DFT results

At the r2SCAN+D3(BJ)+SOC level, the iron tantalum telluride FeTaTe3 [No. 11] shows a magnetic moment per atom of 0.46 μB/atom.
According to DFT (r2SCAN), Zn2GeSiN4 [Pm] (on the lattice of Zn2SnSiN4) has a calculated minimum vertical band gap of 0.697 eV.
At the optB86b-vdW level, the magnesium bismuth telluride MgBi2Te4 [No. 166] shows an electron band mass of 0.12 m0.
At the DFT (LDA) level, the magnesium zinc sulfide Mg3Zn2S5 [No. 119] (remark: doubtful: it includes the strain energy of another functional's geometry) shows a heat of formation of -1.25 eV atom⁻¹.
At the hybrid DFT (HSE06) level, the silver erbium sulfide AgErS2 [No. 166] (constrained to the KErS2 lattice) shows a maximum spin magnetic moment on a single atom of 3.001 μB.
According to r2SCAN+D3(BJ), 1T-TiSe2 [P-3m1] (+1.5% shear strain between [1-100] and [0001]) has a mean distance to the closest neighbouring atom of 2.544 angstrom, a shortest Ti–neighbor distance in the first coordination shell of 2.544 angstrom and a largest Ti–ligand distance in the first coordination shell of 2.546 angstrom.
At the rev-vdW-DF2 level, HgSiSbH [No. 156] shows a minimum optical phonon frequency ω_min at the Γ point (imaginary modes negative) of 21.98 cm-1.
According to HISS, Cd3Be2SSe4 [No. 160] has an electron band mass of 0.20 m0.